{"formula": "Cd2AlNO2", "sg": "Cmc21, No. 36", "xc": "PBEsol+D3(BJ)", "remark": "doubtful", "hole mass (harmonic mean over directions) [m_e]": 2.187}
{"formula": "CaAg2SiSe2S2", "sg": "C2, No. 5", "xc": "HISS", "hole mass (harmonic mean over directions) [m_e]": 0.363, "shear modulus (Hill average) [GPa]": 11.95, "Young's modulus (Hill average) [GPa]": 32.49, "highest zone-centre vibration of the computed cell [cm⁻¹]": 535.7, "energy of mixing from CaAg2SiSe4 and CaAg2SiS4 in the I222 structure [meV/atom]": 4.890, "Poisson's ratio (Hill average)": 0.359}
{"formula": "NaRbBi2S4", "sg": "C2, No. 5", "xc": "r²SCAN", "hole mass (harmonic mean over directions) [m_e]": 1.266}
{"formula": "CsRbK2Br4", "sg": "P2/m, No. 10", "xc": "TPSS", "remark": "doubtful", "hole mass (harmonic mean over directions) [m_e]": 1.671}
{"formula": "Sr2ZrO3F2", "sg": "P4/nmm, No. 129", "xc": "GGA-PBEsol", "hole mass (harmonic mean over directions) [m_e]": 1.581}
{"formula": "MgLu2HfO6", "sg": "R-3, No. 148", "xc": "GGA-PBEsol", "remark": "doubtful", "hole mass (harmonic mean over directions) [m_e]": 4.007}
{"formula": "Cu3TaS2Te2", "sg": "Cmm2, No. 35", "xc": "GGA-PBEsol", "hole mass (harmonic mean over directions) [m_e]": 0.415}
{"formula": "CdZn4S2Te3", "sg": "Cm, No. 8", "xc": "r²SCAN+rVV10", "remark": "doubtful", "hole mass (harmonic mean over directions) [m_e]": 0.265}